DFT results

S at an O vacancy near the interface of SiO$_2$ with the polar faces of 4H-SiC, 0.9 Å into the amorphous SiO2 from interface 1, the Si face, (0001), of 4H-SiC against SiO2 by HISS (remark: one site in one model; not checked against measurements) => passivation reaction energy (negative if exothermic) exchanging atoms with orthorhombic S8 (Fermi level at mid-gap of 4H-SiC) -0.88 eV, passivation reaction energy (negative if exothermic) from H2S, releasing H2 (Fermi level at mid-gap of 4H-SiC) -0.38 eV
V_O + S near the interface of a-Al$_2$O$_3$ on a-SiO$_2$, 0.6 Å into the amorphous Al2O3 from interface 1 by DFT-r2SCAN (remark: one site in one model; not checked against measurements) => passivation energy ΔE$_{pass}$ relative to solid orthorhombic S$_8$ (negative = exothermic), E$_F$ at midgap of amorphous Al$_2$O$_3$ -1.42 eV, E$_{pass}$ for H$_2$S passivation with H$_2$ evolution, negative if exothermic, E$_F$ = midgap of amorphous Al$_2$O$_3$ -1.14 eV
a Si dangling bond (backed by two Si and one O) with added S near the interface of SiO2 on Si0.75Ge0.25(001) strained to Si, 0.8 Å into the Si0.75Ge0.25 from interface 2 by DFT-r2SCAN (remark: one site in one model; the site was built around H, so may be tight; a lower structure may be missing; the passivant also bonds to other atoms; not checked against measurements) => passivation reaction energy (negative if exothermic) exchanging atoms with orthorhombic S8 (Fermi level at mid-gap of Si0.75Ge0.25) -0.39 eV, passivation reaction energy (negative if exothermic) from H2S, releasing H2 (Fermi level at mid-gap of Si0.75Ge0.25) -0.11 eV
near-interface V_O–S defect in the o-Hf$_{0.5}$Zr$_{0.5}$O$_2$(100)/a-SiO$_2$ stack, 0.7 Å into the orthorhombic Hf0.5Zr0.5O2 from interface 1 by HISS (remark: one site in one model; a lower state of another sort isn't counted; not checked against measurements) => passivation reaction energy (negative if exothermic) exchanging atoms with orthorhombic S8 (Fermi level at mid-gap of orthorhombic Hf0.5Zr0.5O2) 1.86 eV, passivation reaction energy (negative if exothermic) from H2S, releasing H2 (Fermi level at mid-gap of orthorhombic Hf0.5Zr0.5O2) 2.35 eV